First-principles data

[PET-OMAD-S (machine-learned potential)] orthorhombic Nb-Al compound Nb₃Al₅ in #47: atomic volume = 16.1 Å³/atom
[PET-MAD-S 1.6 (machine-learned potential)] orthorhombic niobium hafnium oxide (NbHf₃O₈) in #21, +2.4% axial strain in the [100] direction: atomic volume = 13.9 Å³/atom
[LDA] hexagonal tungsten molybdenum sulfide (WMoS₄) in #187: atomic volume = 17.0 Å³/atom
[PBE+D3(BJ)] trigonal As1 Ga2 In2 N3 in #156, at 4 GPa: atomic volume = 15.4 Å³/atom
[PBE] TeSe2 in P43212: atomic volume = 32.6 Å³/atom
[PBE] orthorhombic nickel indium antimonide (Ni₂InSb) in #71: atomic volume = 16.5 Å³/atom
[PET-OMat-S (machine-learned potential)] hexagonal zirconium aluminum carbide (Zr₄Al₃C₆) in #194, -1% axial strain in the [11-20] direction: atomic volume = 12.3 Å³/atom
[PBE+U] Mn3Zn5O8 in Cm: atomic volume = 13.0 Å³/atom
[SevenNet-0 (machine-learned potential)] tetragonal Ga2 S2 Te1 in #109: atomic volume = 27.1 Å³/atom
[PBEsol] cubic Lu-Fe compound LuFe₂ in #227: atomic volume = 14.5 Å³/atom
[PBE] trigonal copper bismuth oxide (CuBiO₂) in #156, at 4 GPa: atomic volume = 15.9 Å³/atom
[CHGNet 0.3.0 (machine-learned potential)] Ba2Ti2Co2As4O in I4/mmm: atomic volume = 20.2 Å³/atom